Formula & System & Theory & Remark & Stretching force constant between phosphorus and each of its 3 nearest indium atoms [eV/Å²] & k$_{stretch}$(P–In) for the 4th nearest In [eV/Å²] \\
\hline
wurtzite InN & point defect P$_\text{N}$, charge state q = 0 & PBEsol & the host's gap nearly or wholly closes in this functional & 9.1 & 8.1 \\